Computed values

| crystal | symmetry | system | method | remark | result |
|---|---|---|---|---|---|
| ordered Hf0.5Zr0.5O2 | Pc | W_Hf–V_O complex, polar orthorhombic phase, Hf and Zr in alternate (001) planes, charge 0, spin 1, on the O site with 2 Hf and 2 Zr at a mean 2.19 Å, about C1 symmetry, nucleus: O with 1 Hf at 2.14 Å, 2 Zr at 2.15 to 2.21 Å and 1 W at 2.17 Å, 2.17 Å from the atom with the most spin | HSE06 | - | isotropic hyperfine interaction with the oxygen-17 nucleus 3.39 MHz; anisotropic part b of the ¹⁷O hyperfine interaction (A∥ = a_iso + 2b) 1.90 MHz; electric quadrupole interaction constant eQV_zz/h of O-17 -2.98 MHz; quadrupolar asymmetry parameter ηQ 0.20; net unpaired spin inside the atomic Voronoi polyhedron 0.055 electrons; s-orbital spin population in the atom's PAW sphere -0.001 electrons |
| monoclinic zirconia | P21/c | Te_O, charge +1, spin 1/2, on the O site with 3 Zr at a mean 2.09 Å, about C1 symmetry, nucleus: O with 4 Zr at 2.09 to 2.38 Å, 2.87 Å from the atom with the most spin | r²SCAN on HSE06 geometries | this charge is never the stable one; in a test radical the isotropic part was over 25% off the all-electron value | isotropic hyperfine interaction with the oxygen-17 nucleus -9.02 MHz; anisotropic part b of the ¹⁷O hyperfine interaction (A∥ = a_iso + 2b) -1.99 MHz |